crystal	case	method	remark	result
subsurface interstitial B under the stepped Rh(211) surface	1.4 B atoms/nm², most stable site up to 2.15 Å deep	rev-vdW-DF2	this method missed its lab check on pure metals	B absorption energy E<sub>abs</sub> referenced to gas-phase BH<sub>3</sub> − 3/2 H<sub>2</sub> (negative values are exothermic) -1.58 eV; E<sub>rel</sub> with respect to B_ads 0.54 eV
interstitial F atom beneath the NiAl(100) surface with Al termination	F coverage of 1.5 atoms/nm², most favorable site at most 2.15 Å beneath the surface	rev-vdW-DF2	this method missed its lab check on pure metals; the clean slab may be magnetic	energy of absorption per F atom from HF gas, releasing ½ H<sub>2</sub> gas (negative for exothermic uptake) 1.66 eV
interstitial B in the W(110) subsurface	1.8 B/nm², most stable site at a depth of 2.15–4.3 Å	RPBE on rescaled rev-vdW-DF2 geometries	the same calculation in rev-vdW-DF2 missed its lab check on pure metals	B absorption energy E<sub>abs</sub> referenced to gas-phase BH<sub>3</sub> − 3/2 H<sub>2</sub> (negative values are exothermic) 1.11 eV; E<sub>rel</sub> with respect to B_ads 2.09 eV
subsurface interstitial C under the ferromagnetic Co(0001) surface	2.1 C atoms/nm², most stable site 2.15 to 4.3 Å deep	RPBE on rescaled rev-vdW-DF2 geometries	the same calculation in rev-vdW-DF2 missed its lab check on pure metals	energy change on absorbing C from CH<sub>4</sub>(g) and releasing 2 H<sub>2</sub>(g) (negative if energetically favourable) 2.32 eV; E<sub>rel</sub> with respect to C_ads 0.05 eV